{"compound": "slab model of the tetragonal HfO2 (101) surface (P42/nmc, free-standing, 6 cation layers)", "system": "indices based on a 3.6 × 3.6 × 5.2 Å cell, adsorbate-free, 1 Al on the Hf sublattice with 1 H interstitials per 45 Å² cell, dopants in the second cation plane from the surface", "method": "r²SCAN+rVV10", "remark": "not checked against measurements; the doped film is only metastable", "average bond-vector change from doping in cation layer 1, counting from the doped side [angstrom]": 0.50, "average bond-vector change from doping in cation layer 2, counting from the doped side [angstrom]": 0.32, "average bond-vector change from doping in cation layer 3, counting from the doped side [angstrom]": 0.11, "average bond-vector change from doping in cation layer 4, counting from the doped side [angstrom]": 0.04, "average bond-vector change from doping in cation layer 5, counting from the doped side [angstrom]": 0.02, "average bond-vector change from doping in cation layer 6, counting from the doped side [angstrom]": 0.02}